crystal	symmetry	theory	hyperbolic window width [eV]	mean imaginary dielectric constant ε₂ due to interband transitions at wavelengths of 800 to 2500 nm
BaCaMgAu2 intermetallic	I-4m2	r²SCAN	0.00	35
cesium yttrium zinc fluoride (Cs2YZn3F12)	R-3m	r²SCAN	0.69	1.6
magnesium aluminum antimonide (Mg14AlSb)	P-6m2	r²SCAN	0.00	85
ScWB4	P6/mmm	r²SCAN	0.00	23
Fe2NiPd intermetallic	I4/mmm	r²SCAN	0.00	16
LaPd2ZnAl	P4/nmm	r²SCAN	0.00	39
Y5PS5	C2/m	r²SCAN	0.00	3.8
NbPdCu intermetallic	I4mm	r²SCAN	0.00	54
Ca2Rh5Ga2Sn	P4/mbm	r²SCAN	0.00	27
Sr2CaPd6Pt3 intermetallic	R-3m	r²SCAN	0.00	42
Ca2Ir2Zn3In intermetallic	Cm	r²SCAN	0.00	37
Fe4Ni3 intermetallic	I4/mmm	r²SCAN	0.00	25